First-principles data

When epsilon-indium(III) sulfide (under +4.5% shear between [0001] and [11̄00]) is calculated with r2SCAN+rVV10, the strain energy is 3.203 meV atom⁻¹ and the σ_shear is 1.026 GPa.
We ran HSE06 on tetragonal SrMg₂As₂ (space group I4/mmm) and found that its volume per atom is 24.3 Å³/atom.
When tetragonal InB₃As₂Sb₂ (space group P4̄m2) (keeping the InB₃P₂Sb₂ lattice) is calculated with r2SCAN+SOC, the density of states N(E) averaged over approximately EF ± 0.2 eV is 0.022 states/eV per atom.
When rhombohedral YCdInO₄ (space group R3m) is calculated with AM05, the computed minimum direct energy gap is 1.007 eV.
When trigonal TiSnS₄ (space group P3m1) is calculated with PET-OMat-S+D3(BJ) (machine-learned potential), the volume per atom is 20.7 Å³/atom.
We ran LDA (VWN)+SOC on cubic MgZrAuAg (space group F4̄3m) and found that its computed VBM–CBM gap is 0.00 eV.
When monoclinic SrCaYAgSe₄ (space group P2/m) (ε_biax = +1.6% in the (001) plane, all other strains zero) is calculated with r²SCAN (remark: without LO-TO splitting), the highest optical phonon frequency at Γ is 219 cm-1.
We ran HSE06 on cubic Nb₃W (space group Fm3̄m) and found that its density of states N(E) averaged over approximately EF ± 0.2 eV is 0.925 states/eV per atom and its mean carrier speed at the Fermi energy is 6.844 10⁵ m/s.